When Sr2NiGe [R3m, #160] is calculated with r²SCAN+rVV10, the principal EFG component V_zz at the Ni site is 3.51 ×10²¹ V/m², the EFG asymmetry parameter η at the Ni site is 0.00, the magnitude of e²qQ/h at the Ni site is 13.8 MHz, the highest Ni NQR frequency is 6.88 MHz, the principal EFG component V_zz at the Ge site is 3.96 ×10²¹ V/m² and the EFG asymmetry parameter η at the Ge site is 0.00. When Hf6ZnAl2 [P-62m] is calculated with r2SCAN, the principal EFG component V_zz at the Zn site is 4.32 ×10²¹ V/m², the EFG asymmetry parameter η at the Zn site is 0.00, the magnitude of e²qQ/h at the Zn site is 12.8 MHz, the highest Zn NQR frequency is 3.83 MHz, the principal EFG component V_zz at the Al site is 3.37 ×10²¹ V/m² and the EFG asymmetry parameter η at the Al site is 0.00. When TlBiSe2 [R-3m] is calculated with r²SCAN+rVV10, the principal EFG component V_zz at the Tl site is -5.82 ×10²¹ V/m², the EFG asymmetry parameter η at the Tl site is 0.00, the principal EFG component V_zz at the Bi site is 0.112 ×10²¹ V/m², the EFG asymmetry parameter η at the Bi site is 0.00, the magnitude of e²qQ/h at the Bi site is 1.15 MHz and the highest Bi NQR frequency is 0.191 MHz. We ran r2SCAN on GdCu4Ag [F-43m, #216] and found that its principal EFG component V_zz at the Cu site is -3.95 ×10²¹ V/m², its EFG asymmetry parameter η at the Cu site is 0.01, its magnitude of e²qQ/h at the Cu site is 21.0 MHz and its highest Cu NQR frequency is 10.5 MHz.